First-principles data

When the intralayer S interstitial in freestanding monolayer 2H-WS<sub>2</sub> under 2% biaxial tensile strain is calculated with rev-vdW-DF2 (remark: the same atoms are lower as another defect; one charge is never the lowest in HSE06 (negative U); an unsure charge correction; such values missed their lab check), the (-/2-) defect level above the top of the valence band is 1.92 eV, the (-/2-) defect level below the bottom of the conduction band is -0.47 eV and the vacuum-aligned ε(-1/-2) is -3.95 eV.